formula & symmetry & theory & volume [Å³ per atom] \\
\hline
Cd3Mg3S4Se2 & P3m1 & SevenNet-0 (machine-learned potential) & 26 \\